First-principles data

| compound | space group | system | method | energy relative to the unstrained cell [meV/atom] | mean in-plane stress, positive in tension [GPa] |
|---|---|---|---|---|---|
| Ba₃Si₄ | #136 | -0.75% biaxial strain in the (110) plane | PBEsol | 0.781 | -0.520 |